First-principles data

| Compound | Case | Functional | Remark | Quadrupole coupling eQVzz/h of ⁹¹Zr [MHz] |
|---|---|---|---|---|
| m-ZrO₂ | Cl_{O}-Hf_{Zr}, charge 0, spin 1/2, on the O site with 3 Zr at a mean 2.09 Å, about C1 symmetry, nucleus: Zr with 7 O at 2.06 to 2.29 Å, 5.58 Å from the atom with the most spin | r²SCAN on HSE06 geometries | not checked against measurements | -25.7 |